Co8InO4(PO4)3F4 in P1 by r2SCAN+U → B_0 118 GPa
HfSnO3 in R-3 by r2SCAN+rVV10 → B_0 41 GPa
LaNi4B in P6/mmm by r2SCAN+rVV10 → B_0 161 GPa
Mg2ZnAs2 in P3m1 by r2SCAN meta-GGA → B_0 63 GPa